Simulation summary

According to DFT (r2SCAN), oxygen vacancy in amorphous InGaZnO4 (cooling rate 3 K/ps) (168-atom model no. 7) (remark: a learned potential made the glass; not checked against measurements; the highest saddle's energy is only estimated) has a long-range diffusion barrier relative to the most stable site, q = +2 of 1.26 eV.